Simulation summary

r2SCAN with HSE06 band edges gives a substitutional F impurity at the O site in BaNdGaO4 (space group P212121) (site 4a at 0.24 0.45 0.3, in the growth that favours it most) (remark: further charges may be stable) a defect formation energy of the +1 charge state for E_F at the valence band edge of -2.56 eV, a defect formation energy of the 0 charge state for E_F at the valence band edge of 2.09 eV and a defect formation energy of the -1 charge state for E_F at the valence band edge of 5.83 eV. r2SCAN predicts that the (110) surface plane of Zr2TiInN (space group P4/mmm) (outermost layer TiInN, subsurface 2 Zr and, on the other side, outermost layer 2 Zr, subsurface TiInN) has a mean specific surface energy of 1.98 J/m^2 and an isotropic part of the mean tensile surface stress of 2.0 N/m. r2SCAN with HSE06 band edges predicts that a substitutional O impurity at the N site in YWN3 (space group P21/m) (site 2e at 0.07 0.25 0.65) (remark: further charges may be stable) has a zero-phonon energy for hole capture at a centre of charge 0 of 2.17 eV, a lattice reorganization energy λ (h⁺ capture, initial q = 0) of 0.44 eV, an average phonon energy for hole capture in charge state 0 of 82 meV, a HR factor S, lower limit (h⁺ capture, charge state 0) of 5.3, a crossing-point barrier for nonradiative multiphonon hole capture by the center in charge state 0 of 1.71 eV and a luminescence peak if a centre of charge 0 captures a hole radiatively of 1.73 eV. r2SCAN with HSE06 band edges gives the O vacancy in In6WO12 (space group R-3) (site 18f at 0.02 0.18 0.88) (remark: further charges may be stable) a 300 K emission peak width (FWHM) for capture of a VBM hole by the +1 charge state of 0.67 eV. DD-RSH-CAM gives a substitutional N impurity at the O site in Sm2Ti2O5S2 (space group I4/mmm) (site 8g at 0 0.5 0.1) (remark: further charges may be stable; 4f levels left out) a charge-state transition level (1+/1-) referenced to the VBM of 0.05 eV and a charge-state transition level (1+/1-) under the CBM of 2.65 eV. r2SCAN predicts that the (110) surface plane of Cu2CdSiTeSe3 (space group Cm) (outermost layer half a plane of Cd, subsurface Te and, on the other side, outermost layer half a plane of Cd, subsurface Se) has a mean specific surface energy of 0.45 J/m^2 and an isotropic part of the mean tensile surface stress of 0.0 N/m. r2SCAN gives a random alloy of Mn3Ag0.75Cu0.25N (space group Pm-3m) an enthalpy of mixing of 1.7 meV atom⁻¹, a regular solution parameter Ω of 0.045 eV per shared site, a net spin moment m_s of 2.18 μ_B/atom, a theoretical density of 7.13 g/cm3 and a V/V_Vegard − 1 of 0.2 %. r2SCAN predicts that Al on Ga's site next to Fe on Ga's site in wurtzite GaN (space group P63mc) has a pairing energy (energy cost of separating the pair) for Al_Ga^{×} + Fe_Ga^{×} ⇌ (Al_Ga–Fe_Ga)^{×} of 0.01 eV and a pairing energy (energy cost of separating the pair) for Al_Ga^{×} + Fe_Ga′ ⇌ (Al_Ga–Fe_Ga)′ of 0.03 eV. HSE06 gives the (010) surface plane of CsH3P2O6 (space group P-1) (outermost layer half a plane of H2O2, subsurface Cs (out of CsH) and O, from the bulk band edges) an EA of -0.9 eV. r2SCAN+rVV10 with HSE06 band edges gives S on Sb's site in Ca2Sb2S5 (space group P21/c) (site 4e at 0.38 0.66 0.95, in the growth that favours it most) a defect formation energy of the +1 charge state for E_F at the valence band edge of 0.62 eV, a defect formation energy of the 0 charge state for E_F at the valence band edge of 1.26 eV and a defect formation energy of the -1 charge state for E_F at the valence band edge of 2.20 eV. r2SCAN+rVV10 gives CaAl2(NH2)8 (space group Pc) a bulk layer spacing d of 6.19 Å and a shortest interatomic distance between layers of 2.03 Å. r2SCAN+rVV10 gives the (10-1) surface of HgAs2 (space group C2/m) (ending in half a plane of Hg over As) a workfunction of 4.6 eV.